According to DFT-r2SCAN, a Ga atom (bonded to 5 O; to 4 O without the defect; 2.38 Å from the defect) at interstitial H (charge -1; as a hydroxyl; nearest metals Ga at 2.4 Å, In at 2.8 Å, In at 2.8 Å, Ga at 2.9 Å and Zn at 2.9 Å) in amorphous InGaZnO4 of low density (5.53 g/cm³) (remark: not checked against measurements; a learned potential made the glass; it may ionize in a larger cell; metals trap two of the electrons, and in HSE06 such forms are almost never as stable as charge +1; includes a lasting rearrangement of the glass; without the cell's charged background, about 0.2 eV higher per unit of positive charge; with the core hole its sign may differ) has a Ga 1s XPS binding energy shift (initial-state approximation) referenced to the mean of all Ga sites in the defect-free film of -0.15 eV and a Ga 1s binding energy shift in the initial-state approximation, relative to the same atom without the defect of -0.30 eV.